ωB97M-V/SMD//B3LYP-D4 with no outer waters run on aqueous [MoO2(C7H5O3)(OH)(H2O)], distorted octahedral, singlet, ligand bound by 1 carboxyl O and 1 phenolic O, protonated at carboxyl O; ligand, in any protonation state: salicylate finished: Wiberg bond order from Mo to the ligand's phenolic O = 0.61, Wiberg bond order from Mo to the ligand's carboxyl O = 0.21, lowest Wiberg bond order from Mo to oxo = 1.71, highest Wiberg bond order from Mo to oxo = 1.73, Wiberg bond order from Mo to hydroxide = 0.77, Wiberg bond order from Mo to water = 0.16